First-principles data

Within r²SCAN-D4/SMD//B3LYP-D4, the aqueous cleavage of the Si-C bond of Si(OH)2F-CH2SiH3 (a cluster model of SiC or SiCO) by NH2O⁻ (3 further explicit waters, etchant at 1 mol/L, an alternative to the lowest path found, associative path) (remark: this method missed its lab check) is found to have a Δ‡G at 25 °C (greatest increase from the reactants or any preceding local minimum) of 141.3 kJ mol⁻¹.